Calculated properties

FePd5As (P4/mmm) | r2SCAN | shear modulus 67 GPa | Young's modulus 178 GPa
sodium cuprate(III) (NaCuO2) (Cmcm, orthorhombic) | r2SCAN+U | shear modulus 26 GPa | Young's modulus 68 GPa